First-principles data

## VW3Se7Te (P3m1)
r²SCAN+D3(BJ) results
remark: without LO-TO splitting
highest Γ-point phonon frequency: 359 1/cm

## RbKMgH4 (I4mm), at 20 GPa
DFT-PBEsol results
remark: without LO-TO splitting
highest Γ-point phonon frequency: 1836 1/cm

## ordered Sb2Te0.5Se2.5 (Cm)
PET-MAD-S 1.6+D3(BJ) (machine-learned potential) results
remark: without LO-TO splitting
highest Γ-point phonon frequency: 201 1/cm

## AlB2P3 (P3m1)
DFT-HSE06 results
remark: without LO-TO splitting
highest Γ-point phonon frequency: 781 1/cm

## V2NbMo (P4/mmm)
MACE-MPA-0 (machine-learned potential) results
remark: without LO-TO splitting
highest Γ-point phonon frequency: 243 1/cm

## CdHe2HfF6 (Fm-3m)
DFT-r2SCAN results
remark: doubtful: two programs disagree under PBEsol; without LO-TO splitting
highest Γ-point phonon frequency: 656 1/cm

## SnPtS4 (P-3m1)
rev-vdW-DF2 results
remark: without LO-TO splitting
highest Γ-point phonon frequency: 343 1/cm

## TiOs2Pb (Fm-3m)
PET-MAD-S 1.6 (machine-learned potential) results
remark: without LO-TO splitting
highest Γ-point phonon frequency: 195 1/cm